Compound; Symmetry; System; Functional; Remark; Surface formation energy [J/m²]
ScSnTe; P4/nmm, #129; (100) surface plane, 10.1 Å thin film; hybrid DFT (HSE06); doubtful: it includes the strain energy of another functional's geometry; 0.81
CdGe2O6Sn; C2/c, #15; (001) surface plane, 10.5 Å thin film; DFT (r2SCAN); doubtful: it includes the strain energy of another functional's geometry; 0.56
NbRh3; Pm-3m, #221; (311) surface plane, 4.6 Å thin film; PET-OMat-S (machine-learned potential); -; 2.50
GaInN5Sc3; Imm2, #44; (010) surface plane, 4.5 Å thin film; MS0; doubtful: it includes the strain energy of another functional's geometry; 0.97
AlIn4N5; Cm, #8; (010) surface plane, 6.9 Å thin film; PET-MAD-S 1.6 (machine-learned potential); -; 1.56
CuTa2W; P4/mmm, #123; (110) surface plane, 4.6 Å thin film; EAM (force field); -; 2.13
strontium trisulfide; P-42_1m, #113; (100) surface plane, 6.7 Å thin film; PET-MAD-S 1.6 (machine-learned potential); -; 0.33
Mn2Rh3Ge; Cmmm; (010) surface, 19.2 Å film; DFT (r2SCAN); -; 1.67
Cr2La3N6; I4/mmm, #139; (101) surface plane, 11.2 Å thin film; DFT (r2SCAN); doubtful; 1.11
Al5Cu; P4/mmm, #123; (101) surface plane, 8.2 Å thin film; HISS; doubtful: it includes the strain energy of another functional's geometry; 1.16
IrLaSn; P-62m, #189; (10-10) surface plane, 19.3 Å thin film; DFT (PBEsol); -; 1.25
cobalt(III) selenide; R-3c, #167; (0001) surface plane, 7.7 Å thin film; SevenNet-0 (machine-learned potential); -; 0.24
Ir3Si2; P-3m1, #164; (11-20) surface plane, 6.0 Å thin film; DFT (LDA); doubtful: it includes the strain energy of another functional's geometry; 2.77
BaPo; Fm-3m; (110) surface, 12.5 Å film; DFT (PBEsol); -; 0.53
Ag2Ba3Sn2; C2/m, #12; (010) surface plane, 12.4 Å thin film; hybrid DFT (HSE06); doubtful: it includes the strain energy of another functional's geometry; 0.58
Ag2Pd5; C2/c, #15; (100) surface plane, 12.3 Å thin film; DFT (r2SCAN); -; 1.75
HgTl; Pm-3m, #221; (110) surface plane, 8.0 Å thin film; PET-OMat-S (machine-learned potential); -; 0.18
AlAs2In2Sb; I-4m2, #119; (100) surface plane, 10.8 Å thin film; SCAN+rVV10; doubtful: it includes the strain energy of another functional's geometry; 0.65
Mo2Ti3; R-3m, #166; (0001) surface plane, 18.3 Å thin film; EAM (force field); -; 1.81
Mo3Ti; Fm-3m, #225; (110) surface plane, 4.4 Å thin film; DFT (PBEsol); -; 2.82
Y2Zn6Ge3; P-62m; (10-10) surface, 19.4 Å film; hybrid DFT (HSE06); doubtful: it includes the strain energy of another functional's geometry; 1.16
SbSr2; I4/mmm, #139; (100) surface plane, 12.4 Å thin film; r²SCAN+rVV10; doubtful: it includes the strain energy of another functional's geometry; 0.62
Ag2Se3Si; Cmc2_1, #36; (010) surface plane, 10.8 Å thin film; DFT (PBEsol); -; 0.20
La2ScY; R3m, #160; (11-20) surface plane, 3.5 Å thin film; BLYP; doubtful: it includes the strain energy of another functional's geometry; 0.86
CoFe5Ni4; P4/mmm, #123; (110) surface plane, 3.5 Å thin film; hybrid DFT (HSE06); doubtful: it includes the strain energy of another functional's geometry; 1.95
Ir2PdSn4; R-3m, #166; (10-11) surface plane, 7.2 Å thin film; vdW-DF; doubtful: it includes the strain energy of another functional's geometry; 0.88
NbRu3; I4/mmm, #139; (100) surface plane, 7.7 Å thin film; r²SCAN+SOC; doubtful: it includes the strain energy of another functional's geometry; 2.87
Mg2CdTe3; Cc; (010) surface, 6.8 Å film; DFT (PBEsol); -; 0.34
AlCo2U2; P4/mbm, #127; (100) surface plane, 10.5 Å thin film; PET-OMat-S (machine-learned potential); -; 1.91
Ruddlesden-Popper Fe2O6Sr3; -; (101) surface plane, 7.5 Å thin film; DFT (PBEsol); not the ground state; 0.80
BaCu2Te2; Pnma, #62; (010) surface plane, 4.4 Å thin film; PET-OMAD-S (machine-learned potential); -; 0.40
Pt2Se3TaTe3; Cm, #8; (010) surface plane, 5.8 Å thin film; DFT (PBEsol); -; 0.61